Calculated properties

compound  space group  system  method  lattice heat conductivity [W m⁻¹ K⁻¹]  isotope-pure lattice thermal conductivity (LTC) [W m⁻¹ K⁻¹]  phonon thermal conductivity for a grain size of 100 nm [W m⁻¹ K⁻¹]  thermal diffusivity α (lattice only) [mm²/s]  C_V [MJ/(m³ K)]  anharmonic phonon linewidth as a percentage of phonon frequency (weighted by heat capacity)
EuKNaNbO5  P4/nmm  temperature: 300 K  r²SCAN  3.2  3.2  2.3  1.4  2.29  4.2